a (111) superlattice of perovskite SrZrO3 and BaZrO3, 2 and 2 cation planes in turn, stress-free by DFT-LDA (remark: not checked against measurements) -> energy measured from the phase-separated perovskites 0.5 SrZrO3 + 0.5 BaZrO3 51.5 meV per formula unit